First-principles data

1. Ti8C5 [R-3m]: r²SCAN magnetic moment per atom 0.00 μB/atom
2. fresnoite-type V3Rb2O8: r²SCAN+U+rVV10 (remark: the magnetic order is undecided) magnetic moment per atom 0.08 μB/atom
3. BaLi2GeTe4 [No. 121]: r²SCAN magnetic moment per atom 0.00 μB/atom
4. FeCaPH [No. 129]: r²SCAN magnetic moment per atom 0.00 μB/atom
5. Y4P3S [No. 139]: r²SCAN magnetic moment per atom 0.00 μB/atom
6. HgPt7Ca2P3 [No. 119]: r²SCAN magnetic moment per atom 0.00 μB/atom
7. wolframite-type WNiO4: r²SCAN magnetic moment per atom 0.00 μB/atom
8. La10Si8O3 [No. 191]: r²SCAN magnetic moment per atom 0.00 μB/atom
9. ZrHfO4 [No. 14]: HSE06 magnetic moment per atom 0.00 μB/atom
10. Sr6N3Cl2F [P-3m1]: HSE06 magnetic moment per atom 0.00 μB/atom
11. IrRh3La6 [No. 11]: r²SCAN+rVV10 magnetic moment per atom 0.00 μB/atom
12. Ba8CrNb7O28 [Cm]: r²SCAN (remark: the magnetic order is undecided) magnetic moment per atom 0.02 μB/atom